PBEsol on r²SCAN+rVV10 geometries gives a substrate-free HfO2 film with a thickness of 6 cation layers, cut parallel to the (001) plane of the polar Pca21 crystal (polar axis along c, 1×2 supercell (52 Å²) with 2 OH⁻ adsorbed on the positive surface and 2 H⁺ on the negative surface, 2 Nd substituting for Hf and 1 oxygen vacancy, dopants in the outermost cation layer of the positive polar surface) (remark: not checked against measurements) a solution energy (taking up hexagonal Nd2O3 and giving off monoclinic HfO2) of -0.601 eV per Nd.